InBC (space group P-6m2) by MACE-MPA-0 (machine-learned potential) (remark: doubtful: it relaxed to a cell whose proportions differ from the given one's by over 8%) -> lowest optical phonon at the zone centre (negative if imaginary) -80.49 cm⁻¹
ordered Hf0.5Ti0.5STe0.25Se0.75, nanosheet by rSCAN (remark: doubtful) -> ionization potential 5.68 eV
niobium cobalt indium sulfide (Nb2CoInS2) (space group Pm), (001) in-plane biaxial strain of +3% by SevenNet-0 (machine-learned potential) -> energy relative to the unstrained cell 13.53 meV/atom, mean in-plane stress, positive in tension 4.294 GPa
cadmium tin telluride (CdSnTe2) (space group P4mm) by TPSS -> density of states within about 0.2 eV of the Fermi level 0.363 states/eV per atom